CaCrMg14O16 (Pmmm); r²SCAN+U; electron density of states mass: 0.40 m_e; effective density of conduction states at 300 K: 6.3e+18 per cm³; distance to the next conduction band of its spin: 0.54 eV; distance to the conduction bottom of the other spin: 0.33 eV; hole mass: 6.5 m_e; hole density of states mass: 5.1 m_e
ReS2O9Cl (P-1); r²SCAN+rVV10; electron density of states mass: 17 m_e; effective density of conduction states at 300 K: 1.7e+21 per cm³; distance to the next conduction band: 0.00 eV; hole mass: 20 m_e; hole density of states mass: 16 m_e; effective density of valence states at 300 K: 1.7e+21 per cm³